DFT results

r2SCAN+rVV10 gives N_S substitutional impurity in free-standing monolayer GeS with a puckered honeycomb lattice (remark: such values missed their lab check) a transition level above valence band (+1/0) of -0.17 eV, a transition level below conduction band (+1/0) of 2.16 eV, a transition level relative to the vacuum level (+1/0) of -5.51 eV, a transition level above valence band (0/-1) of 0.71 eV, a transition level below conduction band (0/-1) of 1.27 eV and a transition level relative to the vacuum level (0/-1) of -4.63 eV. hybrid DFT (HSE06) predicts that an interstitial tungsten atom in B-tantalum(V) oxide [No. 15] (remark: a lower state may be missing; spin-orbit coupling matters here, and is left out; less sure for a partly filled d or f shell; the host's gap is unsure; this method missed its lab check) has a transition level above valence band (+5/+4) of 3.00 eV, a transition level below conduction band (+5/+4) of 1.76 eV, a transition level above valence band (+4/+2) of 3.27 eV and a transition level below conduction band (+4/+2) of 1.49 eV. DD-r2SCAN gives a pair made of a silicon-for-aluminum substitution and an oxygen-site vacancy in θ-aluminium oxide [No. 12] (most favourable atomic arrangement for each defect charge) (remark: not checked against measurements) a transition level above valence band (0/-1) of 7.51 eV, a pressure coefficient of the transition level's height above the valence band (0/-1) of 16 meV/GPa and a pressure coefficient of the transition level's depth below the conduction band (0/-1) of 29 meV/GPa. hybrid DFT (HSE06) predicts that a pair made of a substitutional gallium atom and the vacancy in diamond-cubic germanium (total spin moment of 1 μB in the -2 charge state and 0 μB in the -3 charge state) (remark: less sure for a partly filled level; depends on the cell's size) has a transition level above valence band (-2/-3) of 0.57 eV and a transition level below conduction band (-2/-3) of 0.22 eV.